First-principles data

A random distribution of Pt on the Ni sublattice of nickel monoaluminide (NiAl) (Pm-3m) (c = 25.0/100 per lattice site, or 50% relative to Ni sites only) was studied in PBEsol, where its closest Ni···Ni contact equals 2.83 angstrom, its closest Ni···Pt contact equals 2.81 angstrom, its closest Ni···Al contact equals 2.41 angstrom, its closest Pt···Pt contact equals 2.86 angstrom, its closest Pt···Al contact equals 2.50 angstrom and its closest Al···Al contact equals 2.67 angstrom.
Vacancies created by randomly removing Al atoms in Al3Ni intermetallic (Pnma) (c = 6.2/100 per lattice site, or 8% relative to Al sites only) was studied in PBEsol (remark: the lattice partly rebuilt itself on relaxing; a cell changed shape, which a film might not allow; not fully relaxed), where its closest Ni···Ni contact equals 3.81 angstrom, its closest Ni···Al contact equals 2.29 angstrom and its closest Al···Al contact equals 2.54 angstrom.